Simulation summary

hafnium molybdate (space group P3̄m1, trigonal), isolated sheet, layer count 2; rev-vdW-DF2; ionisation energy 9.0 eV
(311) diamond cubic elemental silicon surface, d_slab = 6.6 Å, hydrogen termination; HISS; ionisation energy 6.0 eV
(110) Ca₂Ti₃O₈ surface (space group C2/m, monoclinic), 15.7 Å thick; r2SCAN; ionisation energy 6.3 eV
(110) HgGeSb₂ surface (space group I4̄2d, tetragonal), 4.5 Å thick; r2SCAN+SOC; ionisation energy 5.0 eV
(100) ScTe₄ surface (space group P4/mcc, tetragonal), 12.6 Å thick; HISS+SOC; ionisation energy 5.6 eV
(111) carbon surface (space group Fd3̄m, cubic), d_slab = 4.1 Å, hydrogen termination; PBEsol; ionisation energy 4.1 eV
ZrTeHI (space group R3m), sheet, 2 layers; r2SCAN (remark: doubtful); ionisation energy 3.4 eV
(010) NaBH₃ surface (space group P1̄, triclinic), 12.7 Å thick; HSE06; ionisation energy 5.5 eV